Calculated properties

1. W2Re2S7Se [Pm]: optB88-vdW (remark: doubtful: it includes the strain energy of another functional's geometry) ΔEf -0.7 eV per atom
2. PbTi3 [P63/mmc]: DFT (PBE) (remark: doubtful: it includes the strain energy of another functional's geometry) ΔEf 0.0 eV per atom